Simulation summary

Within r²SCAN+rVV10, Ag2SiSe3 in Cmc21 is found to have a hole mass (along a) of 0.39 m_e, a hole mass (along c) of 1.5 m_e and a hole mass (along b) of 2.7 m_e.